Calculated properties

According to r²SCAN+U, MgMo2O4 [Cm] has a m<sub>h</sub>* (∥ b) of 1.6 m_e and a hole mass along the a-axis of 6.8 m_e. According to r²SCAN, rhombohedral CdIrF<sub>6</sub> [No. 148] has a hole effective mass in the ab plane of 8.5 m_e and a hole effective mass along the c axis of 13 m_e. According to r²SCAN, monoclinic AgSbS<sub>2</sub> [No. 13] has a m<sub>h</sub>* (22° from a*) of 0.38 m_e, a m*<sub>h</sub> (3° off [10−1]) of 0.48 m_e and a m<sub>h</sub>* (∥ b) of 2.2 m_e. At the r²SCAN level, orthorhombic LaVSe<sub>3</sub> [No. 62] shows a m<sub>h</sub>* (∥ b) of 0.44 m_e, a hole mass along the a-axis of 0.48 m_e and a hole effective mass along the c axis of 1.3 m_e. According to r²SCAN+rVV10, tetragonal SrSnSe<sub>2</sub> [No. 123] has a hole effective mass in the ab plane of 0.054 m_e and a hole effective mass along the c axis of 0.068 m_e. According to r²SCAN+rVV10, triclinic C<sub>8</sub>H<sub>7</sub>BF<sub>4</sub>O<sub>2</sub>Si [No. 2] has an effective mass of holes at 2° to the a-axis of 1.6 m_e and a hole effective mass at 10° from the b axis of 27 m_e. According to r²SCAN+U, monoclinic NaLiMn(CO<sub>3</sub>)(PO<sub>4</sub>) [No. 4] has a m<sub>h</sub>* (∥ b) of 3.2 m_e and a m<sub>h</sub>* (2° from a*) of 16 m_e. According to r²SCAN, tetragonal Zr<sub>2</sub>RuPdSb<sub>2</sub> [No. 122] has a hole effective mass in the ab plane of 0.74 m_e and a hole effective mass along the c axis of 0.78 m_e. According to r²SCAN+rVV10, monoclinic C<sub>4</sub>H<sub>4</sub>Cl<sub>6</sub>Ga<sub>2</sub>N<sub>2</sub> [No. 14] has a hole effective mass at 20° from the c axis of 4.7 m_e, a m<sub>h</sub>* (∥ b) of 7.5 m_e and a m<sub>h</sub>* (20° from a*) of 10 m_e. At the r²SCAN level, monoclinic Zr<sub>2</sub>ON<sub>2</sub> [No. 12] shows a m<sub>h</sub>* (∥ b) of 0.73 m_e, a m*<sub>h</sub> (15° off [10−1]) of 1.7 m_e and a m*<sub>h</sub> (11° off [101]) of 6.2 m_e. At the r²SCAN+rVV10 level, rhombohedral ordered In<sub>0.2</sub>Ga<sub>0.8</sub>Sb [No. 160] shows a hole effective mass in the ab plane of 0.26 m_e and a hole effective mass along the c axis of 1.6 m_e. At the r²SCAN level, triclinic Ba<sub>2</sub>WN<sub>3</sub> [No. 2] shows a m*<sub>h</sub> (20° off [11−1]) of 5.3 m_e, a hole effective mass at 13° from the c axis of 11 m_e and a m<sub>h</sub>* (12° from a*) of 17 m_e.